Ga₂NP [R3m], In(Ga) (next to 4 N), 1 in 16 | r²SCAN | lattice constant a: 3.549 Å | lattice constant c: 34.93 Å | mean distance from the doped site to its 4 nearest neighbours: 2.218 Å | change in volume per atom: 1.696 %
Ca₂Mn₂NP₂ [C2/m] | MACE-MPA-0 (machine-learned potential) (remark: without LO-TO splitting) | top optical phonon: 576 cm-1
ZrMoN2 [P-6m2], F substituting for N (next to 3 Mo and 2 Zr), 1 in 16 | LDA (remark: doubtful: it includes the strain energy of another functional's geometry) | substitution energy: -1.33 eV
InPdZr₆ [Pm3̄], Pb(In), 1 in 4 | r²SCAN | substitution energy: 0.06 eV
F₁₈Ge₂SnSr₃ [R32] | BLYP+D3(BJ) | mean electron mass: 0.74 m_e
MoSe₄Zr, Bi(Se) (next to 2 Mo and 1 Zr) in a sheet, 1 in 24 | r²SCAN (remark: doubtful: a missing or small moment may come from starting with too little spin, or none) | work function: 5.73 eV
MgZn6Se5Te2 [R3m], neutral Se vacancy (site 5 of 5), 42-atom cell, from the pure elements | PBEsol | defect formation energy: 3.62 eV
Cu₂₁Ge₂Si [Immm] | HSE06 | volume: 12.2 Å³/atom
AlAu₅Mg₄ [P4/mmm], Bᵢ⁰, 40-atom cell, from the pure elements | BEEF-vdW (remark: doubtful: it includes the strain energy of another functional's geometry) | defect formation energy: 2.61 eV
Ni₂Si₃Zr [C2/m], Sb(Si) (5-fold site), 1 in 24 | r²SCAN | lattice constant a: 5.386 Å | lattice constant b: 5.385 Å | lattice constant c: 12.04 Å | mean distance from the doped site to its 5 nearest neighbours: 2.440 Å | change in volume per atom: 1.690 %
gamma-cuprous iodide(110) [F4̄3m], 10.5 Å film | HSE06 | ionization energy: 5.60 eV; vs experiment: CuI (F-43m): ionisation energy 6 eV (photoemission threshold)
MgMoN2 [P63/mmc], Zr substituting for Mo, 1 in 8 | r²SCAN | substitution energy: -0.14 eV
O₆Pb₂TiZr [Pmm2] | HSE06 | theoretical band gap: 3.42 eV
AgAlZr [I4mm] | EAM (force field) (remark: without LO-TO splitting) | top optical phonon: 229 cm-1
Ge₂PtS₂Te₂, Ge(Pt)⁰ in a sheet, 35-atom cell | HISS | theoretical widest gap near the Fermi level: 1.305 eV | theoretical gap between filled and empty levels: 1.305 eV
Cs2CuAs [Cmcm] | PET-MAD-S 1.6 (machine-learned potential) | elastic Debye temperature: 122.1 K
MgPt₃SiZn [R3m] | PET-OMAD-S (machine-learned potential) | volume: 15.5 Å³/atom
SSc₆Se₅ [C2/m], Sc(Se)⁰ (site 2 of 3), 36-atom cell | r²SCAN | mean outward shift of the defect site's first shell of neighbours: -0.031 Å | largest shift of a host atom: 0.502 Å
CeCu₂LiP₂, (112̄0) slab, about 8 Å thick, with La for the outermost Ce | HSE06 | ionization energy: 3.47 eV
TiNb4Ge3 [I4/mcm], (100) surface, 10.1 Å film | r²SCAN | work function: 4.34 eV
HfZr2TaSe8 [C2/m] | LDA | density of states within about 0.4 eV of the Fermi level: 0.326 states/eV per atom
Cu₂O₂ScSe₂Y [P4mm], Cu(Se)⁰ (site 2 of 2), 32-atom cell | r²SCAN | mean outward shift of the defect site's first shell of neighbours: -0.087 Å | largest shift of a host atom: 0.101 Å
Cl₃InMg [Pm3̄m], Cl(In)⁰, 40-atom cell | r2SCAN+rVV10 (remark: doubtful: the cell's symmetry or starting geometry may have kept it from a lower structure) | net spin moment of the cell: 1.971 μB | largest spin moment on one atom: 0.728 μB
AgLaOSe(100) [P4/nmm], 4.1 Å film | r2SCAN+D4 | ionization energy: 4.67 eV
Ag₂GeSiSr [I4mm] | HISS | theoretical band gap: 0.00 eV
AlB2-type hafnium diboride [P6/mmm], Mn(Hf), 1 in 8 | OFR2 (remark: doubtful) | spin polarisation near the Fermi level: 33.32 %
AsTeY [Pnma] | r²SCAN | volume: 25.7 Å³/atom
MnPt₅ [C2/m] | PET-OMat-S (machine-learned potential) (remark: not the ground state) | energy of formation: -0.22 eV/atom
Pb6S5Te [P2/m], (110) surface, 3.7 Å film | HSEsol+SOC (remark: doubtful: it includes the strain energy of another functional's geometry) | surface energy: 0.43 J/m2
Cd₆STe₅ [C222], V(Te)⁰ (site 1 of 3), 24-atom cell, from the pure elements | MACE-MPA-0 (machine-learned potential) | defect formation energy: 2.31 eV
Fr₅O₂PoPt [P4/mmm] | PBEsol (remark: doubtful: the average over energy may be far from the value at the Fermi level itself, and can even change the other way) | density of states within about 0.4 eV of the Fermi level: 0.575 states/eV per atom
Ca₂Pd₆Sb(100) [C2/m], 9.5 Å film | r²SCAN | work function: 3.82 eV